With LDA, we obtain for wz-GaN with a cation-site B concentration of 16.7% ((0001) film at -2% biaxial strain, one quasi-random Ga40B8N48 cell) (remark: the same calculation in HSE06 missed its lab check) a calculated band gap (counting any defect levels) of 2.59 eV.
With HSE06 on r2SCAN+rVV10 geometries, we obtain for polar orthorhombic (Pca21) HfO2 with Gd on 12.5% of the cation sites and Nb on 12.5% of the cation sites (stress-free, one quasi-random Hf24Gd4Nb4O64 cell) (remark: not checked against measurements; 4f levels left out) a calculated band gap (counting any defect levels) of 4.54 eV.